Simulation summary

r²SCAN gives an As–Zn defect pair (As<sub>N</sub>–Zn<sub>Ga</sub>) in wurtzite GaN (ground-state configuration in each charge state) (remark: not checked against measurements) a lowest principal value of the elastic dipole (positive if it expands the crystal) (charge 0) of 16.0 eV, a middle principal value of the elastic dipole (positive if it expands the crystal) (charge 0) of 22.4 eV and a highest principal value of the elastic dipole (positive if it expands the crystal) (charge 0) of 23.9 eV.

DD-r2SCAN predicts that Lu on Hf's site next to Sn on Hf's site in monoclinic HfO2 in P21/c (in its lowest form at each charge) (remark: not checked against measurements) has a lowest principal value of the elastic dipole (positive if it expands the crystal) (charge -1, Fermi level at the valence band top) of 3.1 eV, a middle principal value of the elastic dipole (positive if it expands the crystal) (charge -1, Fermi level at the valence band top) of 6.6 eV and a highest principal value of the elastic dipole (positive if it expands the crystal) (charge -1, Fermi level at the valence band top) of 13.6 eV.